Computed values

Al4ZrGeS10 (Amm2, #38)
functional: SevenNet-0 (machine-learned potential)
incompressibility: 71 GPa

PbTiTeO6 (P-6c2, #188)
functional: MACE-MPA-0 (machine-learned potential)
incompressibility: 88 GPa

CoPt3 (P4/nmm, #129)
functional: r²SCAN
remark: doubtful
incompressibility: 253 GPa

Ti4VC2N3 (R3m, #160)
functional: PET-OMat-S (machine-learned potential)
incompressibility: 259 GPa

Ni2AgPb (P4/mmm, #123)
functional: EAM (force field)
remark: doubtful: it relaxed to a cell whose proportions differ from the given one's by over 8%
incompressibility: 105 GPa

CoPdFe (Imm2, #44)
functional: EAM (force field)
incompressibility: 172 GPa

MgIn2SiO6 (R-3, #148)
functional: MACE-MPA-0 (machine-learned potential)
incompressibility: 150 GPa

CoFe7 (Fm-3m, #225)
functional: EAM (force field)
incompressibility: 117 GPa

Zr2IrCo (R-3m)
functional: GGA-PBEsol
incompressibility: 182 GPa

BaCa3S4 (P4/mmm), on the lattice of BaSr3S4
functional: r²SCAN
incompressibility: 32 GPa

NbZr2C2 (Immm, #71)
functional: GGA-PBEsol
incompressibility: 188 GPa

Ti4CrC2N3 (R3m, #160)
functional: PET-OMat-S (machine-learned potential)
incompressibility: 245 GPa

GaAlNBi (P3m1, #156)
functional: PET-MAD-S 1.6 (machine-learned potential)
incompressibility: 65 GPa

Zr3GeP (Cmcm, #63)
functional: PET-MAD-S 1.6 (machine-learned potential)
remark: doubtful: it relaxed to a cell whose proportions differ from the given one's by over 8%
incompressibility: 115 GPa

RuSb4 (C2221)
functional: LDA
incompressibility: 96 GPa

HfNbS4 (P-3m1)
functional: rVV10
incompressibility: 43 GPa

Pt4Ag3 (R3, #146)
functional: EAM (force field)
incompressibility: 223 GPa

MgMnRhPt (F-43m)
functional: HSEsol
incompressibility: 159 GPa

Sc4AgNi2Cd (R-3m, #166)
functional: r²SCAN
incompressibility: 97 GPa

RbKLiAs (P21/m, #11)
functional: PET-OMat-S (machine-learned potential)
incompressibility: 15 GPa

Sr2GaSe4 (P21/c, #14)
functional: r²SCAN
incompressibility: 35 GPa

Cs2NaSbBr6 (Fm-3m, #225)
functional: r²SCAN
incompressibility: 18 GPa

strontium astatide (P-3m1, #164)
functional: HSE06+D3
incompressibility: 9 GPa

Au7Cu (I4/mmm, #139)
functional: r²SCAN
incompressibility: 153 GPa